At the LDA level, a (10-10) slab of Be2Ru [P63/mmc] (film thickness 3.7 Å) (remark: doubtful: it includes the strain energy of another functional's geometry) shows a surface energy σ of 3.50 J m-2. At the MS-PBEl level, a (110) slab of AuFeSb4 [P2/m] (film thickness 6.3 Å) (remark: doubtful: it includes the strain energy of another functional's geometry) shows a surface energy σ of 0.58 J m-2. According to PBEsol, a (010) slab of As4Ca5P4 [C2/m] (film thickness 12.1 Å) has a surface energy σ of 0.63 J m-2. According to PET-MAD-S 1.6 (machine-learned potential), a (100) slab of BaNiO2 [Cmcm] (film thickness 14.1 Å) has a surface energy σ of 1.35 J m-2. According to PBEsol, the (100) surface of Sb4SeTe5 [Imm2] (6.5 Å film) has a surface energy σ of 0.27 J m-2. At the HSE06 level, a (110) slab of SnSe (tin selenide) [I4/m] (film thickness 12.1 Å) shows a surface energy σ of 0.06 J m-2. At the PET-OMat-S (machine-learned potential) level, a (010) slab of MoV [Pmmn] (film thickness 13.0 Å) shows a surface energy σ of 2.68 J m-2. At the HSE06 level, a (100) slab of Ag3Cu4 [I4/mmm] (film thickness 4.2 Å) (remark: doubtful: it includes the strain energy of another functional's geometry) shows a surface energy σ of 1.14 J m-2. At the PBEsol level, a (110) slab of IrNi4Sc5 [P4/mmm] (film thickness 6.6 Å) shows a surface energy σ of 1.61 J m-2. At the PBEsol level, a (100) slab of Ag2Al2Ba [P4/nmm] (film thickness 6.9 Å) shows a surface energy σ of 0.83 J m-2. According to HSE06, a (010) slab of Bi3PS3 [P21/m] (film thickness 10.2 Å) (remark: doubtful: it includes the strain energy of another functional's geometry) has a surface energy σ of 0.48 J m-2. According to HSE06, a (100) slab of Au2GaLaSn [P4/nmm] (film thickness 6.8 Å) (remark: doubtful: it includes the strain energy of another functional's geometry) has a surface energy σ of 1.04 J m-2.